Computed values

* Al<sub>2</sub>O<sub>3</sub> (amorphous) between the (111) faces of two platinum electrodes, O atom (bonded to 5 Al at 1.97 to 2.13 Å; 4.7 Å into the amorphous Al2O3 from the electrode's outer plane) in a stack: LAK ΔSCF on r²SCAN geometries (remark: atoms' shifts narrowly missed their lab check; one small model of the interface; the shift's zero is unsure by a few tenths of an eV) core-level O 1s binding-energy shift (relative to the mean line 3 to 5.5 Å from the metal in the amorphous Al2O3) 0.21 eV
* amorphous Si<sub>3</sub>N<sub>4</sub> surface bearing 4.3 F nm⁻² and 4.3 NH nm⁻², O atom (in O2; bonded to O, and to Si of the surface) of reacted O3 (split into O (on N) and O2 (on Si)), coverage 0.86 per nm²: HSE06 ΔSCF on r²SCAN+rVV10 geometries (remark: not checked against measurements; one small patch, and a learned potential made the glass; the surface is metastable, as it has a lower form; other products may be lower) core-level O 1s binding-energy shift (relative to O bonded to O in gaseous O3) -3.88 eV
* a-HfO<sub>2</sub>-coated WS<sub>2</sub> monolayer, O atom (bonded to 3 Hf at 2.00 to 2.30 Å; 3.5 Å from the defect's centre; 6.7 Å into the amorphous HfO2 from the interface) at an O vacancy (charge +2; 6.2 Å into the amorphous HfO2 from the interface) in a stack: HSE06 ΔSCF on HSE06+D3(BJ) geometries (remark: atoms' shifts narrowly missed their lab check; one small model of the interface; includes a wider rearrangement of the stack) core-level O 1s binding-energy shift (relative to the same atom without the defect) 0.96 eV
* a-InGaZnO (In:Ga:Zn = 1:4:1), O atom (neighbours Ga at 1.83 Å (which has 4 O), Ga at 1.92 Å (5 O), In at 2.12 Å (6 O); 3.65 Å from the defect) at an O vacancy (charge 0; the missing O was bonded to 1 In and 2 Ga; nearest metals In at 1.2 Å, Ga at 1.6 Å, Ga at 3.2 Å, Ga at 3.3 Å and Ga at 3.4 Å): LAK ΔSCF on r²SCAN geometries (remark: not checked against measurements; a learned potential made the glass; includes a lasting rearrangement of the glass) core-level O 1s binding-energy shift (relative to its element's mean in the defect-free film) 0.15 eV
* amorphous gallium zinc oxide with an atomic Ga:Zn ratio of 1:1, O atom (neighbours Ga at 1.81 Å (which has 4 O), Zn at 1.89 Å (4 O), Ga at 1.90 Å (3 O); 2.96 Å from the defect) at an O vacancy (charge 0; the missing O was bonded to 1 Ga and 2 Zn; nearest metals Ga at 1.5 Å, Zn at 1.8 Å, Zn at 2.1 Å, Ga at 2.8 Å and Ga at 3.3 Å): r²SCAN ΔSCF (remark: not checked against measurements; a learned potential made the glass) core-level O 1s binding-energy shift (relative to its element's mean in the defect-free film) -0.03 eV
* SiO<sub>2</sub> film on the Si(110) substrate, O atom (bonded to 2 Si at 1.61 to 1.64 Å with an angle of 149°; 2.4 Å from the defect's centre; 0.4 Å into the amorphous SiO2 from the interface) at interstitial H (charge +1; 0.6 Å into the Si from the interface) in a stack: r²SCAN ΔSCF on HSE06 geometries (remark: atoms' shifts narrowly missed their lab check; one small model of the interface) core-level O 1s binding-energy shift (relative to the same atom without the defect) 0.78 eV
* monoclinic hafnia, niobium-vacancy pair (Nb<sub>Hf</sub>–Vac<sub>O</sub>), charge +1, on the O site with 4 Hf at 2.14 to 2.25 Å, atom: O with 1 Nb at 1.93 Å and 2 Hf at 2.13 to 2.19 Å, 1.9 Å from the defect: PBEsol ΔSCF on r²SCAN geometries (remark: such values missed their lab check) core-level O 1s binding-energy shift (relative to the same site in the perfect crystal) 0.58 eV, core-level O 1s binding-energy shift (relative to the mean over O's sites in the perfect crystal) 0.34 eV
* Ru(0001) with a quarter monolayer of atomic oxygen adsorbed at hcp hollows in a (2×2) arrangement, O atom (bonded to H and Si, and to Ru of the surface; donating an H bond to O) of intact adsorbed SiMe3(OH), coverage 0.99 per nm²: r²SCAN ΔSCF on r²SCAN+rVV10 geometries (remark: not checked against measurements) core-level O 1s binding-energy shift (relative to O bonded to H and Si in gaseous SiMe3(OH), after adding the adsorbate-free surface's work function) -0.57 eV, initial-state part of the O 1s shift (relative to O bonded to H and Si in gaseous SiMe3(OH), after adding the adsorbate-free surface's work function) 2.19 eV, final-state (screening) part of the O 1s shift (relative to O bonded to H and Si in gaseous SiMe3(OH), after adding the adsorbate-free surface's work function) -2.76 eV
* amorphous indium zinc oxide with an atomic In:Zn ratio of 1:2, O atom (neighbours Zn at 1.93 Å (which has 4 O), Zn at 2.00 Å (3 O), In at 2.15 Å (5 O), Zn at 2.45 Å (6 O); 2.92 Å from the defect) at interstitial H (charge -1; as H on metal; nearest metals Zn at 1.6 Å, Zn at 1.8 Å, Zn at 2.5 Å, In at 2.9 Å and Zn at 3.3 Å): r²SCAN ΔSCF (remark: not checked against measurements; a learned potential made the glass; usually not the lowest form at this charge; without the cell's charged background, about 0.2 eV higher per unit of positive charge) core-level O 1s binding-energy shift (relative to its element's mean in the defect-free film) -0.25 eV
* bare Pt(111), O atom (bonded to H and C) of intact adsorbed acetic acid, coverage 0.94 per nm²: PBEsol ΔSCF on r²SCAN+rVV10 geometries (remark: not checked against measurements) core-level O 1s binding-energy shift (relative to O bonded to H and C in gaseous AcOH, after adding the adsorbate-free surface's work function) -1.39 eV
* a-InGaZnO (In:Ga:Zn = 1:2:1), O atom (of a hydroxyl; neighbours Ga at 2.03 Å (which has 5 O), Zn at 2.04 Å (4 O), In at 2.16 Å (6 O); H at 0.994 Å; 0.99 Å from the defect) at interstitial H (charge +1; as a hydroxyl; nearest metals Zn at 2.4 Å, Ga at 2.5 Å, In at 2.7 Å, Zn at 2.8 Å and Zn at 2.9 Å): HSE06 ΔSCF on r²SCAN geometries (remark: a learned potential made the glass; without the cell's charged background, about 0.2 eV higher per unit of positive charge) core-level O 1s binding-energy shift (relative to its element's mean in the defect-free film) 1.78 eV
* SiO2 on 4H-SiC(1-100), O atom (bonded to 3 Si at 1.72 to 1.84 Å; 4.8 Å from the defect's centre; 5.9 Å into the amorphous SiO2 from the other interface) at an O vacancy (charge +2; 4.6 Å into the amorphous SiO2 from the interface) in a stack: PBEsol ΔSCF on HSE06 geometries (remark: atoms' shifts narrowly missed their lab check; one small model of the interface; atoms move off their sites; not converged with the cell's size) core-level O 1s binding-energy shift (relative to the mean line inside the amorphous SiO2 without the defect) 2.81 eV, initial-state part of the O 1s shift (relative to the mean line inside the amorphous SiO2 without the defect) 3.13 eV
* a-InGaZnO (In:Ga:Zn = 2:3:1), O atom (neighbours Ga at 1.95 Å (which has 5 O), In at 2.09 Å (4 O), In at 2.32 Å (5 O), In at 2.39 Å (6 O); 2.66 Å from the defect) at an O vacancy holding one H (charge +1; as H on metal; the missing O was bonded to 2 In and 2 Ga; nearest metals Ga at 1.9 Å, Ga at 2.2 Å, In at 2.4 Å, In at 2.4 Å and Zn at 3.5 Å): HSE06 ΔSCF on r²SCAN geometries (remark: not checked against measurements; a learned potential made the glass; without the cell's charged background, about 0.2 eV higher per unit of positive charge) core-level O 1s binding-energy shift (relative to its element's mean in the defect-free film) 0.05 eV
* a-Al<sub>2</sub>O<sub>3</sub> on a-In<sub>3</sub>GaZn<sub>2</sub>O<sub>8</sub>, O atom (bonded to 3 Al at 1.76 to 1.90 Å; 3.4 Å from the defect's centre; 3.4 Å into the amorphous Al2O3 from the interface) at an O vacancy (charge 0; 2.1 Å into the amorphous Al2O3 from the interface) in a stack: HSE06 ΔSCF (remark: atoms' shifts narrowly missed their lab check; one small model of the interface) core-level O 1s binding-energy shift (relative to the same atom without the defect) -0.04 eV
* a-HfO<sub>2</sub> on a-InGa<sub>3</sub>Zn<sub>2</sub>O<sub>8</sub>, O atom (bonded to 1 Zn at 1.97 Å and 3 Hf at 2.00 to 2.58 Å; 3.6 Å from the defect's centre; 1.6 Å into the amorphous HfO2 from the interface) at an O vacancy (charge +2; 1.1 Å into the amorphous HfO2 from the interface) in a stack: r²SCAN ΔSCF on HSE06 geometries (remark: atoms' shifts narrowly missed their lab check; one small model of the interface; includes a wider rearrangement of the stack) core-level O 1s binding-energy shift (relative to the mean line inside the amorphous HfO2 without the defect) 0.60 eV
* bare Pd(111), O atom (bonded to Mo, and to Pd of the surface) of intact adsorbed MoO2Cl2, coverage 0.95 per nm²: RPBE ΔSCF on r²SCAN+rVV10 geometries (remark: not checked against measurements; at best metastable, as a reacted form is lower) core-level O 1s binding-energy shift (relative to O bonded to Mo in gaseous MoO2Cl2, after adding the adsorbate-free surface's work function) -3.34 eV
* amorphous HfO2 on monolayer WSe2, O atom (bonded to 3 Hf at 1.99 to 2.18 Å; 3.2 Å from the defect's centre; 6.3 Å into the amorphous HfO2 from the other interface) at an O vacancy (charge +2; 6.4 Å into the amorphous HfO2 from the interface) in a stack: r²SCAN ΔSCF on HSE06+D3(BJ) geometries (remark: atoms' shifts narrowly missed their lab check; one small model of the interface; includes a wider rearrangement of the stack; an unsure alignment; atoms move off their sites; the defect has rebonded away from its first site) core-level O 1s binding-energy shift (relative to the mean line inside the amorphous HfO2 without the defect) 0.50 eV
* Ti<sub>3</sub>AlC(001)/monoclinic HfO<sub>2</sub>(001)/Ti<sub>3</sub>AlC(001), O atom (bonded to 1 Ti at 1.99 Å and 2 Hf at 2.00 to 2.21 Å; 3.2 Å from the defect's centre; 1.9 Å into the monoclinic HfO2(001) from the electrode's outer plane) at C on O's site (1.5 Å outside the electrode's outer plane) in a stack: r²SCAN ΔSCF (remark: atoms' shifts narrowly missed their lab check; one small model of the interface; atoms move off their sites; the stack's own moments are left out) core-level O 1s binding-energy shift (relative to the same atom without the defect) -0.32 eV
* amorphous indium zinc oxide with an atomic In:Zn ratio of 5:1, O atom (neighbours In at 2.14 Å (which has 6 O), In at 2.14 Å (5 O), Zn at 2.15 Å (5 O), In at 2.25 Å (6 O)), defect-free, quenched sample 6: LAK ΔSCF on r²SCAN geometries (remark: not checked against measurements; a learned potential made the glass) core-level O 1s binding-energy shift (relative to its element's mean in the defect-free film) 0.00 eV
* amorphous Ga2O3, O atom (neighbours Ga at 1.81 Å (which has 4 O), Ga at 1.85 Å (5 O), Ga at 1.96 Å (3 O); 2.5 Å from the defect) at an O vacancy (charge 0; the missing O was bonded to 2 Ga; nearest metals Ga at 1.4 Å, Ga at 1.6 Å, Ga at 2.7 Å, Ga at 3.6 Å and Ga at 3.6 Å): HSE06 ΔSCF on r²SCAN geometries (remark: not checked against measurements; a learned potential made the glass) core-level O 1s binding-energy shift (relative to its element's mean in the defect-free film) 0.39 eV
* hydroxylated hexagonal La<sub>2</sub>O<sub>3</sub>(0001) (10.0 OH/nm²), surface O atom (bonded to H and 2 La, and to Zr of the adsorbate; donating an H bond to O; 0.1 Å below the adsorbate-free surface's top heavy atom) beside the adsorbed product of the step O-H* + O-Zr(C5H5)(NMe2)2* → (O)2Zr(C5H5)(NMe2)* + HNMe2 (earlier: ZrCp(NMe2)3 binds at O-H and loses NMe2 as HNMe2), coverage 0.83 per nm²: r²SCAN ΔSCF on r²SCAN+rVV10 geometries (remark: its lab check passed, but had no case like this; one of several forms of this termination; the surface is metastable, as it has a lower form; the substrate's O line converged slowly; the product may have lower forms; a little less sure, as it converged slowly) core-level O 1s binding-energy shift (relative to the substrate's own line) 2.55 eV, final-state (screening) part of the O 1s shift (relative to the substrate's own line) 1.18 eV
* monoclinic HfO2(010) between Pt(111) electrodes, O atom (bonded to 3 Hf at 1.98 to 2.17 Å; 3.7 Å from the defect's centre; 4.4 Å into the monoclinic HfO2(010) from the electrode's outer plane) at C on O's site (1.3 Å outside the electrode's outer plane) in a stack: LAK ΔSCF on r²SCAN geometries (remark: atoms' shifts narrowly missed their lab check; one small model of the interface; atoms move off their sites; the shift's zero is unsure by a few tenths of an eV) core-level O 1s binding-energy shift (relative to the mean line 3 to 5.5 Å from the metal in the monoclinic HfO2(010) without the defect) -0.02 eV
* monoclinic zirconium dioxide, germanium-titanium pair (Ge<sub>Zr</sub>–Ti<sub>Zr</sub>), charge -2, atom: O with 1 Ti at 1.85 Å, 1 Ge at 2.02 Å and 1 Zr at 2.18 Å, 1.9 Å from the defect: r²SCAN ΔSCF (remark: such values missed their lab check) core-level O 1s binding-energy shift (relative to the same site in the perfect crystal) -0.35 eV, core-level O 1s binding-energy shift (relative to the mean over O's sites in the perfect crystal) -0.57 eV, initial-state part of the O 1s shift (relative to the same site in the perfect crystal) -0.02 eV, final-state (screening) part of the O 1s shift (relative to the same site in the perfect crystal) -0.33 eV
* Si(110), with one H on each top Si atom, O atom (in HO4Ru; bonded to Ru, and to 2 Si of the surface) of reacted RuO4 (split into HO3Ru (with H from the slab, on Si) and O (on Si)), coverage 0.80 per nm²: r²SCAN ΔSCF on r²SCAN+rVV10 geometries (remark: not checked against measurements; other products may be lower) core-level O 1s binding-energy shift (relative to O bonded to Ru in gaseous RuO4) -3.44 eV, initial-state part of the O 1s shift (relative to O bonded to Ru in gaseous RuO4) -2.31 eV, final-state (screening) part of the O 1s shift (relative to O bonded to Ru in gaseous RuO4) -1.13 eV
* (101) surface of α-cristobalite SiO<sub>2</sub> with a single-silanol density of 4.9 nm⁻², O atom (in C8H24GeO2SbSi2; bonded to C and Ge; accepting an H bond from O; one of 2 alike) of the adsorbed product of the step O-Ge(OMe)3* + Sb(SiMe3)3 → O-Ge(OMe)2(Sb(SiMe3)2)* + SiMe3(OMe) (earlier: Ge(OMe)4 binds at O-H and loses OMe as MeOH), coverage 0.61 per nm²: r²SCAN ΔSCF on r²SCAN+rVV10 geometries (remark: not checked against measurements; the product may have lower forms; less sure, as electrons probably drifted into a level that the hole pulls down) core-level O 1s binding-energy shift (relative to O bonded to C and Ge in gaseous Ge(OMe)4) -0.22 eV, final-state (screening) part of the O 1s shift (relative to O bonded to C and Ge in gaseous Ge(OMe)4) -1.16 eV
* amorphous indium gallium oxide with an atomic In:Ga ratio of 2:1, O atom (neighbours Ga at 2.02 Å (which has 5 O), Ga at 2.02 Å (5 O), In at 2.11 Å (5 O), In at 2.36 Å (6 O); 3.03 Å from the defect) at an O vacancy (charge 0; the missing O was bonded to 2 In and 2 Ga; nearest metals In at 1.8 Å, Ga at 1.8 Å, In at 2.1 Å, Ga at 2.3 Å and Ga at 3.7 Å): r²SCAN ΔSCF (remark: not checked against measurements; a learned potential made the glass) core-level O 1s binding-energy shift (relative to its element's mean in the defect-free film) -0.07 eV
* amorphous indium zinc oxide with an atomic In:Zn ratio of 2:1, O atom (of a hydroxyl; neighbours In at 2.19 Å (which has 6 O), In at 2.22 Å (6 O), In at 2.25 Å (6 O); H at 1.012 Å; 1.01 Å from the defect) at interstitial H (charge +1; as a hydroxyl; nearest metals In at 2.6 Å, In at 2.7 Å, In at 2.8 Å, In at 2.9 Å and In at 3.0 Å): HSE06 ΔSCF on r²SCAN geometries (remark: a learned potential made the glass; without the cell's charged background, about 0.2 eV higher per unit of positive charge) core-level O 1s binding-energy shift (relative to its element's mean in the defect-free film) 1.23 eV
* film of Hf<sub>0.5</sub>Zr<sub>0.5</sub>O<sub>2</sub> on SiO<sub>2</sub>-covered Si(001), O atom (bonded to 3 Zr at 2.04 to 2.48 Å and 1 Hf at 2.07 Å; 0.2 Å from the defect's centre; 2.7 Å into the amorphous Hf0.5Zr0.5O2 from the SiO2/Hf0.5Zr0.5O2 interface nearest the channel's lower face) at an O vacancy (charge +2; 2.8 Å into the amorphous Hf0.5Zr0.5O2 from the SiO2/Hf0.5Zr0.5O2 interface nearest the channel's lower face) in a stack: HSE06 ΔSCF (remark: atoms' shifts narrowly missed their lab check; one small model of the interface; atoms move off their sites; the defect has rebonded away from its first site; a final state kept from drawing electrons into an empty level) core-level O 1s binding-energy shift (relative to the same atom without the defect) 1.25 eV
* corundum (aluminum oxide), yttrium-vacancy pair (Y<sub>Al</sub>–Vac<sub>O</sub>), charge 0, atom: O with 3 Al at 1.83 to 1.93 Å and 1 Y at 2.44 Å, 2.4 Å from the defect: r²SCAN ΔSCF (remark: such values missed their lab check) core-level O 1s binding-energy shift (relative to the perfect crystal) -0.56 eV, initial-state part of the O 1s shift (relative to the perfect crystal) -0.43 eV, final-state (screening) part of the O 1s shift (relative to the perfect crystal) -0.13 eV
* amorphous In-Ga-Zn oxide (In:Ga:Zn = 2:1:1), O atom (of a hydroxyl; neighbours Ga at 2.12 Å (which has 5 O), In at 2.15 Å (5 O), In at 2.27 Å (6 O); H at 0.975 Å; 0.97 Å from the defect) at interstitial H (charge -1; as a hydroxyl; nearest metals In at 2.4 Å, Ga at 2.5 Å, In at 2.8 Å, In at 2.8 Å and In at 3.2 Å): HSE06 ΔSCF on r²SCAN geometries (remark: a learned potential made the glass; it may ionize in a larger cell; metals trap two of the electrons, and in HSE06 such forms are almost never as stable as charge +1; includes a lasting rearrangement of the glass; without the cell's charged background, about 0.2 eV higher per unit of positive charge) core-level O 1s binding-energy shift (relative to its element's mean in the defect-free film) 1.49 eV
* amorphous indium gallium oxide with an atomic In:Ga ratio of 3:1, O atom (neighbours In at 2.11 Å (which has 5 O), In at 2.23 Å (5 O), In at 2.25 Å (6 O), In at 2.30 Å (6 O); 3.38 Å from the defect) at an O vacancy holding one H (charge +1; as H on metal; the missing O was bonded to 4 In; nearest metals In at 2.2 Å, In at 2.3 Å, In at 2.3 Å, In at 2.4 Å and In at 3.6 Å): r²SCAN ΔSCF (remark: not checked against measurements; a learned potential made the glass; without the cell's charged background, about 0.2 eV higher per unit of positive charge) core-level O 1s binding-energy shift (relative to its element's mean in the defect-free film) 0.19 eV
* amorphous Al2O3 on monolayer MoS2, O atom (bonded to 2 Al at 1.72 to 1.74 Å with an angle of 119°; 3.1 Å from the defect's centre; 1.6 Å into the amorphous Al2O3 from the interface) at an O dangling bond (backed by two Al) (charge -1; 1.1 Å into the amorphous Al2O3 from the interface) in a stack: PBEsol ΔSCF on HSE06+D3(BJ) geometries (remark: atoms' shifts narrowly missed their lab check; one small model of the interface; includes a wider rearrangement of the stack) core-level O 1s binding-energy shift (relative to the mean line inside the amorphous Al2O3 without the defect) -1.91 eV, initial-state part of the O 1s shift (relative to the mean line inside the amorphous Al2O3 without the defect) -1.56 eV, final-state (screening) part of the O 1s shift (relative to the mean line inside the amorphous Al2O3 without the defect) -0.35 eV